Task: estimate the HSE result for a Si_Ga-Fe_Ga pair in monoclinic Ga2O3 (spin-5/2 complex with charge +1 and roughly Cs symmetry, on one Ga site with 4 bonds to O averaging 1.84 Å and another with 6 averaging 2.00 Å).
Answer: total spin population on the Fe atoms 4.32 electrons, total spin population on the Ga atoms 0.03 electrons, total spin population on the O atoms 0.65 electrons and total spin population on the Si atoms 0.00 electrons